Computed values

- a-In–Ga–Zn–O with cation ratio In:Ga:Zn = 1:4:1, O atom (neighbours Ga at 1.79 Å (which has 4 O), Ga at 1.84 Å (4 O), Ga at 1.93 Å (5 O); 2.23 Å from the defect) at an O vacancy (charge +2; the missing O was bonded to 3 Ga; nearest metals Ga at 2.4 Å, Ga at 2.7 Å, Ga at 2.9 Å, Ga at 3.3 Å and Ga at 3.5 Å): HSE06 on r2SCAN geometries (remark: such values missed their lab check; a learned potential made the glass) ¹⁷O QCC (C_Q) 5.79 MHz, quadrupolar asymmetry 0.36
- amorphous Ga-Zn oxide (Ga:Zn = 5:1), O atom (bonded to 2 Ga and 1 Zn; 3.92 Å from the defect) at interstitial H (charge -1; as H on metal; nearest metals Ga at 1.7 Å, Ga at 1.9 Å, Ga at 2.7 Å, Ga at 3.3 Å and Ga at 3.4 Å): HSE06 on r2SCAN geometries (remark: such values missed their lab check; a learned potential made the glass; usually not the lowest form at this charge) ¹⁷O QCC (C_Q) 5.88 MHz
- amorphous In-Ga-Zn oxide (In:Ga:Zn = 2:1:2), O atom (bonded to 1 Ga and 3 Zn; 2.43 Å from the defect) at an O vacancy holding one H (charge -1; as H on metal; the missing O was bonded to 2 In and 2 Zn; nearest metals In at 2.0 Å, Zn at 2.0 Å, In at 2.1 Å, Zn at 2.3 Å and Ga at 3.4 Å): DFT (r2SCAN) (remark: such values missed their lab check; a learned potential made the glass; it may ionize in a larger cell; metals trap two of the electrons, and in HSE06 such forms are almost never as stable as charge +1; the sign means little, as η is near 1) ¹⁷O QCC (C_Q) -2.26 MHz, quadrupolar asymmetry 0.97
- amorphous indium gallium oxide with an atomic In:Ga ratio of 1:5, O atom (bonded to 1 In and 2 Ga; 2.21 Å from the defect) (the higher in coupling of 2 such) at an O vacancy (charge +2; the missing O was bonded to 3 Ga; nearest metals Ga at 1.8 Å, Ga at 1.9 Å, Ga at 3.3 Å, Ga at 3.5 Å and Ga at 3.6 Å): LAK on r2SCAN geometries (remark: such values missed their lab check; a learned potential made the glass; includes a lasting rearrangement of the glass) ¹⁷O QCC (C_Q) 5.42 MHz
- amorphous In-Ga oxide (In:Ga = 1:2), O atom (bonded to 1 In and 3 Ga at 1.86 to 2.34 Å), defect-free, quenched sample 6: LAK on r2SCAN geometries (remark: such values missed their lab check; a learned potential made the glass; the sign means little, as η is near 1) ¹⁷O QCC (C_Q) -3.28 MHz
- amorphous gallium zinc oxide with an atomic Ga:Zn ratio of 1:1, O atom (bonded to 2 Ga and 1 Zn; 2.64 Å from the defect) at interstitial H (charge +1; as a hydroxyl; nearest metals Zn at 2.4 Å, Ga at 2.4 Å, Zn at 2.4 Å, Ga at 2.6 Å and Zn at 3.0 Å): HSE06 on r2SCAN geometries (remark: such values missed their lab check; a learned potential made the glass) ¹⁷O QCC (C_Q) 5.40 MHz
- amorphous gallium zinc oxide with an atomic Ga:Zn ratio of 1:5, O atom (bonded to 4 Zn; 3.71 Å from the defect) at an O vacancy holding two H (charge +2; as one H on metal and a hydroxyl; the missing O was bonded to 1 Ga and 3 Zn; nearest metals Ga at 1.7 Å, Zn at 2.1 Å, Zn at 2.1 Å, Zn at 2.3 Å and Zn at 3.4 Å): LAK on r2SCAN geometries (remark: such values missed their lab check; a learned potential made the glass; the sign means little, as η is near 1) ¹⁷O QCC (C_Q) -1.96 MHz
- amorphous indium zinc oxide with an atomic In:Zn ratio of 2:1, O atom (bonded to 3 In and 1 Zn; 2.89 Å from the defect) at an O vacancy with one H 3.1 Å away (charge -1; as H on metal; the missing O was bonded to 3 In; the metals nearest to the vacant site are In at 1.5 Å, In at 2.1 Å, In at 2.4 Å, Zn at 2.4 Å and In at 3.6 Å): LAK on r2SCAN geometries (remark: such values missed their lab check; a learned potential made the glass; it may ionize in a larger cell; metals trap two of the electrons, and in HSE06 such forms are almost never as stable as charge +1; includes a lasting rearrangement of the glass) ¹⁷O QCC (C_Q) 2.69 MHz